LaHfNbO6 (space group P-31c), +1% biaxial strain in the (0001) plane; r²SCAN-L; cell volume per atom: 14.4 Å³ per atom